DFT results

When Rb2ReCl6 (Fm-3m) is calculated with SCAN, the magnetic moment is 0.33 μB/atom.

We ran DD-RSH-CAM on KRb2Ag3BiSb (R3m) and found that its calculated smallest direct gap is 1.962 eV.

We ran DFT (r2SCAN) on CoMo2Ni3GeSi5 (P4mm) and found that its magnetic moment is 0.11 μB/atom.

We ran DFT (r2SCAN) on LaAsSb (P4/nmm) and found that its formation energy is -1.03 eV/atom.

When HfInS2 (R-3m) is calculated with MS1, the formation energy is -1.15 eV/atom.

When NbPt (P4/nmm) (in the NbCu lattice) is calculated with DFT (LDA), the density of states within about 0.2 eV of the Fermi level is 0.629 states/eV per atom.

When Co2AlInO8 (P-1) (FM state) is calculated with hybrid DFT (HSE06), the calculated band gap is 0.00 eV.

We ran rev-vdW-DF2 on AsOFCl2 (P21/c) (4 GPa) and found that its electron effective mass is 0.77 m_e.

When ScTi3Bi2P2 (P3m1) is calculated with DFT (r2SCAN), the reflectance at 589 nm is 46.62 %, the refractive index at 589 nm is 3.558, the extinction coefficient at 589 nm is 2.426, the refractive index at 193 nm is 1.449 and the extinction coefficient at 193 nm is 2.130.

We ran PBEsol+SOC on MnAu9Co2 (P4/mmm) and found that its density of states within about 0.4 eV of the Fermi level is 1.062 states/eV per atom, its largest spin moment on one atom is 4.029 μB and its largest orbital moment on one atom, in size is 0.088 μB.

When L12 Fe3Ga (Pm-3m) is calculated with DFT-PBEsol, the density of states within about 0.2 eV of the Fermi level is 0.559 states/eV per atom, the mean Fermi velocity is 2.665 10⁵ m/s, the spin polarisation near the Fermi level is -5.52 %, the shear modulus (Hill average) is 67.10 GPa, the Young's modulus (Hill average) is 180.0 GPa and the elastic constant C11 is 218.3 GPa.

We ran HISS+SOC on TaCo2Al5 (I4/mmm) (at 1.5 GPa) and found that its volume is 13.2 Å³/atom.

When Ni3Sn2Bi (Cmcm) is calculated with DFT (r2SCAN), the formation energy is -0.14 eV/atom.

We ran DFT-PBEsol on CuGePSe (R3m) ((10-10) plane strained biaxially by +1.5%, remaining dimensions unchanged) and found that its density of states within about 0.2 eV of the Fermi level is 0.194 states/eV per atom, its mean Fermi velocity is 3.997 10⁵ m/s, its energy relative to the unstrained cell is 4.923 meV/atom and its mean in-plane stress, positive in tension is 2.581 GPa.

We ran DFT-PBEsol on CaCuBi (F-43m) and found that its formation energy is -0.49 eV/atom.

When InSiTe3 (P-31m) (+1% isotropic strain within the (0001) plane) is calculated with rev-vdW-DF2, the volume is 31.6 Å³/atom.